Calculated properties

At the transition-state theory on r²SCAN+rVV10 level, the reaction Zr-O + H2O → Zr-OH + H-O of one molecule with one Zr-O bond in glassy ZrSiO4 (at one 2.09 Å bond picked for a low transition state, with the attacked Zr bonded to 5 O, and the leaving O to 3 Zr at angles of 98° and 149° to the bond) (remark: not checked against measurements; a learned potential made the glass; other bonds change too; may be several orders of magnitude too high; the search is unsure in glasses with a metal; the attacked bond doesn't fully break; no tunnelling or back reaction) shows a log10 of the rate constant in s⁻¹ from the pre-reaction complex at 25 °C of 8.2 and a log₁₀ k_eff (effective rate per bond in s⁻¹, equilibrium with 1 bar gas, 25 °C) of 8.2.
According to transition-state theory on PBE0-D3(BJ) with Lindemann falloff, the gas-phase reaction Si(CH3)3(OC(CF3)(CHC(CF3)(O))) → Si(CH3)3(OH) + CF3CCC(CF3)O (remark: the same calculation in ωB97M-V missed its lab check on main-group rates) has a log10 k(T, p) in s⁻¹ for T = 300 °C, p = 100 Pa, bath gas N2 of -14.7.
According to transition-state theory on ωB97M(2)//PBE0-D3(BJ) with Lindemann falloff, the gas-phase reaction AlH(CH3)2 → Al(CH2)(CH3) + H2 (remark: the same calculation in ωB97M-V missed its lab check on main-group rates) has a log10 k(T, p) in s⁻¹ for T = 300 °C, p = 100 Pa, bath gas N2 of -14.3.
At the transition-state theory on ωB97M(2)//PBE0-D3(BJ) with Lindemann falloff level, the gas-phase reaction Ti(N(CH3)2)2Cl2 → Ti(CH3NCH2)Cl2 + HN(CH3)2 (remark: the same calculation in ωB97M-V missed its lab check on main-group rates; the saddle lies below the separated products) shows a log10 k(T, p) in s⁻¹ for T = 300 °C, p = 100 Pa, bath gas N2 of -2.3.
At the r²SCAN+rVV10 + harmonic transition-state theory on rescaled rev-vdW-DF2 geometries and vibrations level, inward transport of fluorine atoms at the (111)-oriented copper surface (2.0 F atoms/nm², from its most stable site on the surface to that up to 2.15 Å deep) (remark: not checked against measurements) shows a common logarithm of the first-order rate constant (s⁻¹) at 200 °C of -19.0, a common logarithm of the first-order rate constant (s⁻¹) at 300 °C of -13.5 and a common logarithm of the first-order rate constant (s⁻¹) at 400 °C of -9.7.
At the BEEF-vdW + harmonic transition-state theory on rescaled rev-vdW-DF2 geometries and vibrations level, O diffusion into the Si-terminated IrSi(011) surface (axes b < a < c, 1.3 O atoms/nm², from its most stable site on the surface to that up to 2.15 Å deep) (remark: not checked against measurements) shows a common logarithm of the first-order rate constant (s⁻¹) at 200 °C of -16.9, a common logarithm of the first-order rate constant (s⁻¹) at 300 °C of -11.7 and a common logarithm of the first-order rate constant (s⁻¹) at 400 °C of -8.1.
According to r²SCAN+rVV10 + harmonic transition-state theory on rescaled rev-vdW-DF2 geometries and vibrations, inward transport of carbon atoms at the (110)-oriented rhodium surface (1.6 C atoms/nm², from its most stable site up to 2.15 Å deep to that 2.15 to 4.3 Å deep) has a common logarithm of the first-order rate constant (s⁻¹) at 200 °C of -8.4, a common logarithm of the first-order rate constant (s⁻¹) at 300 °C of -4.7 and a common logarithm of the first-order rate constant (s⁻¹) at 400 °C of -2.1.
At the transition-state theory on CCSD(T)//PBE0-D3(BJ) with Lindemann falloff level, the gas-phase reaction Si(CH3)3(N(CH3)2) → Si(CH2)(CH3)(N(CH3)2) + CH4 (remark: the same calculation in ωB97M-V missed its lab check on main-group rates) shows a log10 k(T, p) in s⁻¹ for T = 300 °C, p = 100 Pa, bath gas N2 of -18.7.
At the transition-state theory on r²SCAN+rVV10 level, the reaction Si-OH + H2 → Si-H + H2O of one molecule with one Si-OH bond in a-SiO2 with OH:Si = 1:6 (Si36O75H6 cell) (at one 1.62 Å bond picked for a low transition state, with the attacked Si bonded to 4 O, and the leaving O to 1 H and 1 Si at an angle of 118° to the bond) (remark: not checked against measurements; the glass is a bond-switching model; may be several orders of magnitude too high; no tunnelling or back reaction) shows a log10 of the rate constant in s⁻¹ from the pre-reaction complex at 25 °C of -24.6 and a log₁₀ k_eff (effective rate per bond in s⁻¹, equilibrium with 1 bar gas, 25 °C) of -31.6.
According to transition-state theory on r²SCAN+rVV10, the reaction Si-O + H2O → Si-OH + H-O of one molecule with one Si-O bond in glassy MgSiO3 (at one 1.62 Å bond picked as typical, with the attacked Si bonded to 4 O, and the leaving O to 1 Si and 2 Mg at angles of 98° and 130° to the bond) (remark: not checked against measurements; a learned potential made the glass; other bonds change too; the search is unsure in glasses with a metal; includes the molecule's move from another atom, where it may react more easily; rough, as the saddle's unstable mode wasn't resolved; the attacked bond doesn't fully break; no tunnelling or back reaction) has a log10 of the rate constant in s⁻¹ from the pre-reaction complex at 400 °C of -8.4 and a log10 of the rate constant in s⁻¹ from the pre-reaction complex at 900 °C of 0.5.
At the transition-state theory on ωB97M-V//PBE0-D3(BJ) with Lindemann falloff level, the gas-phase reaction CH2CHOH → C2H2 + H2O (remark: this method missed its lab check on main-group rates) shows a log10 k(T, p) in s⁻¹ for T = 300 °C, p = 100 Pa, bath gas N2 of -16.0.
At the r²SCAN+rVV10 + harmonic transition-state theory on rescaled rev-vdW-DF2 geometries and vibrations level, B penetration into stepped Mo(321) (1.8 B atoms/nm², from its most stable site up to 2.15 Å deep to that 2.15 to 4.3 Å deep) (remark: not checked against measurements) shows a common logarithm of the first-order rate constant (s⁻¹) at 200 °C of -8.5, a common logarithm of the first-order rate constant (s⁻¹) at 300 °C of -4.7 and a common logarithm of the first-order rate constant (s⁻¹) at 400 °C of -2.0.
According to RPBE + harmonic transition-state theory on rescaled rev-vdW-DF2 geometries and vibrations, outward hopping of B atoms at the NiSi(111) surface with Ni/Si termination (axes b < a < c, 1.3 B atoms/nm², from its most stable site up to 2.15 Å deep to that on the surface) (remark: not checked against measurements; almost no barrier, so only a formal rate) has a common logarithm of the first-order rate constant (s⁻¹) at 200 °C of 12.7, a common logarithm of the first-order rate constant (s⁻¹) at 300 °C of 12.7 and a common logarithm of the first-order rate constant (s⁻¹) at 400 °C of 12.7.
According to transition-state theory on PBE0-D3(BJ) with Lindemann falloff, the gas-phase reaction SiBr(CH3)3 → Si(CH2)(CH3)2 + HBr (remark: the same calculation in ωB97M-V missed its lab check on main-group rates; the saddle lies below the separated products) has a log10 k(T, p) in s⁻¹ for T = 300 °C, p = 100 Pa, bath gas N2 of -12.6.
At the transition-state theory on ωB97M(2)//PBE0-D3(BJ) with Lindemann falloff level, the gas-phase reaction Al(CH2CHCH2)(CH3)2 → Al(CH3) + CH3CH2CHCH2 (remark: the same calculation in ωB97M-V missed its lab check on main-group rates) shows a log10 k(T, p) in s⁻¹ for T = 300 °C, p = 100 Pa, bath gas N2 of -11.1.
At the RPBE + harmonic transition-state theory on rescaled rev-vdW-DF2 geometries and vibrations level, inward diffusion of B at the Al/Sc-terminated Al3Sc(111) surface (1.1 B atoms/nm², from its most stable site on the surface to that up to 2.15 Å deep) (remark: not checked against measurements) shows a common logarithm of the first-order rate constant (s⁻¹) at 200 °C of 4.8, a common logarithm of the first-order rate constant (s⁻¹) at 300 °C of 6.3 and a common logarithm of the first-order rate constant (s⁻¹) at 400 °C of 7.4.